DFT results

Task: estimate the PBE0 result for YLuSi2O7 [C2].
Answer: calculated widest DOS gap near the Fermi level EF 7.346 eV and calculated electronic gap between occupied and empty levels 7.346 eV